With r²SCAN, we obtain for diffusion of the Si self-interstitial along the (114)[1-10] symmetric tilt grain boundary in C11b MoSi2 (remark: not checked against measurements) a segregation energy from the same defect in bulk MoSi2 (negative if bound) of -3.12 eV.